First-principles data

When FeZr2S4 (Cm) is calculated with r2SCAN, the Fe RMS displacement per axis at 298 K is 0.082 angstrom, the Zr RMS displacement per axis at 298 K is 0.079 angstrom and the S RMS displacement per axis at 298 K is 0.081 angstrom.

When CdSe (P63mc) is calculated with r2SCAN+rVV10, the Cd RMS displacement per axis at 298 K is 0.154 angstrom and the Se RMS displacement per axis at 298 K is 0.136 angstrom.

When ZnBeTe2 (Cm) is calculated with r2SCAN+rVV10, the Zn RMS displacement per axis at 298 K is 0.112 angstrom, the Be RMS displacement per axis at 298 K is 0.108 angstrom and the Te RMS displacement per axis at 298 K is 0.094 angstrom.

When K2TlBr3 (Immm) is calculated with r2SCAN+rVV10, the K RMS displacement per axis at 298 K is 0.173 angstrom, the Tl RMS displacement per axis at 298 K is 0.180 angstrom and the Br RMS displacement per axis at 298 K is 0.176 angstrom.

We ran r2SCAN+rVV10 on Mn2Ga2Se5 (P-3m1) and found that its Ga RMS displacement per axis at 298 K is 0.104 angstrom.

When Ag2MgGeSe4 (I-4) is calculated with r2SCAN+rVV10, the Ag RMS displacement per axis at 298 K is 0.211 angstrom, the Mg RMS displacement per axis at 298 K is 0.147 angstrom, the Ge RMS displacement per axis at 298 K is 0.115 angstrom and the Se RMS displacement per axis at 298 K is 0.146 angstrom.

We ran r2SCAN on BaPtRuO6 (P312) and found that its Ba RMS displacement per axis at 298 K is 0.101 angstrom, its Pt RMS displacement per axis at 298 K is 0.075 angstrom, its Ru RMS displacement per axis at 298 K is 0.077 angstrom and its O RMS displacement per axis at 298 K is 0.104 angstrom.

When CoMn2SiO4 (Cm) is calculated with r2SCAN+U, the Co RMS displacement per axis at 298 K is 0.101 angstrom, the Mn RMS displacement per axis at 298 K is 0.097 angstrom, the Si RMS displacement per axis at 298 K is 0.081 angstrom and the O RMS displacement per axis at 298 K is 0.098 angstrom.

When KAu(IO3)4 (C2) is calculated with r2SCAN, the K RMS displacement per axis at 298 K is 0.166 angstrom, the Au RMS displacement per axis at 298 K is 0.103 angstrom, the I RMS displacement per axis at 298 K is 0.109 angstrom and the O RMS displacement per axis at 298 K is 0.141 angstrom.

We ran r2SCAN+rVV10 on K2HgSnSe4 (I-42m) and found that its K RMS displacement per axis at 298 K is 0.153 angstrom, its Hg RMS displacement per axis at 298 K is 0.168 angstrom, its Sn RMS displacement per axis at 298 K is 0.113 angstrom and its Se RMS displacement per axis at 298 K is 0.123 angstrom.

We ran r2SCAN+rVV10 on PbBi6Te10 (R-3m) and found that its Pb RMS displacement per axis at 298 K is 0.119 angstrom, its Bi RMS displacement per axis at 298 K is 0.117 angstrom and its Te RMS displacement per axis at 298 K is 0.106 angstrom.

We ran r2SCAN+rVV10 on SnP2Se3S3 (R3) and found that its Sn RMS displacement per axis at 298 K is 0.109 angstrom, its P RMS displacement per axis at 298 K is 0.101 angstrom, its Se RMS displacement per axis at 298 K is 0.122 angstrom and its S RMS displacement per axis at 298 K is 0.120 angstrom.

We ran r2SCAN on NaCu(SO4)F (C2/c) and found that its Na RMS displacement per axis at 298 K is 0.234 angstrom, its Cu RMS displacement per axis at 298 K is 0.100 angstrom, its S RMS displacement per axis at 298 K is 0.090 angstrom, its O RMS displacement per axis at 298 K is 0.117 angstrom and its F RMS displacement per axis at 298 K is 0.121 angstrom.

When Li7UO6 (R3) is calculated with r2SCAN+U, the Li RMS displacement per axis at 298 K is 0.110 angstrom, the U RMS displacement per axis at 298 K is 0.060 angstrom and the O RMS displacement per axis at 298 K is 0.086 angstrom.

When Hg2CdTe3 (Cc) is calculated with r2SCAN+rVV10, the Hg RMS displacement per axis at 298 K is 0.207 angstrom, the Cd RMS displacement per axis at 298 K is 0.170 angstrom and the Te RMS displacement per axis at 298 K is 0.153 angstrom.

We ran r2SCAN on Rb2Sr2(CO3)3 (I213) and found that its Rb RMS displacement per axis at 298 K is 0.136 angstrom, its Sr RMS displacement per axis at 298 K is 0.102 angstrom, its C RMS displacement per axis at 298 K is 0.103 angstrom and its O RMS displacement per axis at 298 K is 0.138 angstrom.